DFT-r2SCAN predicts that BaPtP (P213) has a Tc (μ* = 0.10) of 0.15 K and a Tc (μ* = 0.16) of 0.00 K. DFT-r2SCAN predicts that Y3Ir2AuIn3 (P-62m) has a Tc (μ* = 0.10) of 3.0 K and a Tc (μ* = 0.16) of 1.4 K.